Simulation summary

PET-OMat-S (machine-learned potential) run on NiCu in C2/m, (100) surface, 12.1 Å thick film finished: surface energy = 1.8 J/m²
DFT-HSE06 run on ordered CuAl0.5Ga0.5S2 in I-4, neutral missing copper atom (v(Cu)) (site 2 of 2), 32 atoms per supercell (remark: doubtful: the moment doesn't fit the electron count, so bands are partly filled on this k-mesh) finished: calculated widest gap near the Fermi level = 2.790 eV, calculated gap between filled and empty levels = 0.000 eV, net spin moment of the cell = 0.705 μB, largest spin moment on one atom = 0.090 μB
HSE06@PBE run on MgSiO3 in C2/m, (100) surface, 5.2 Å film finished: calculated band gap = 4.6 eV; vs measured: bulk MgSiO3 (enstatite, Pbca): band gap = 8.8 eV (300 K, normal-incidence specular reflectance)
r2SCAN+rVV10 run on germanium(II) telluride, (11-20)-cut slab, around 8 Å in thickness finished: ionization energy = 4.9 eV
DFT-PBEsol run on AlCu in P4/mmm finished: calculated band gap = 0.0 eV; vs measured: AlCu (body-centered orthorhombic): band gap = 0 eV (metallic, no gap)
HSE06@PBE run on CuPt-ordered In0.5Al0.5P, (11-20) surface, 10.1 Å thick film finished: calculated band gap = 1.8 eV; vs measured: In0.5Al0.5P (alloy, F-43m): smallest direct gap = 2.61 eV (film, 6e+17 carriers per cm³, p-type cladding layer in laser structure, photoreflectance)
DFT-PBEsol run on YSc4N5 in I4/mmm, (110) surface, 4.6 Å film finished: surface energy = 1.2 J/m²
DFT-PBEsol run on layered hexagonal aluminium nitride in P6_3/mmc, (0001) surface, 6.3 Å thick film finished: electron affinity = 2.1 eV; vs measured: AlN (P63mc): electron affinity = 1.9 eV
r2SCAN+rVV10 run on iron monosulfide in P4/nmm, freestanding sheet, 3-layer slab (remark: doubtful) finished: cleavage energy = 0.4 J/m²
DFT-PBE run on Tl3AsSe2S in Cm, (010) surface, 4.8 Å thick film finished: ionization energy = 4.5 eV
PET-OMAD-S (machine-learned potential) run on MgPb4SnSe6 in P2/m finished: bulk modulus = 51 GPa
HSE06@PBE run on Cs2Al2As2O7 in Imm2 finished: calculated band gap = 4.8 eV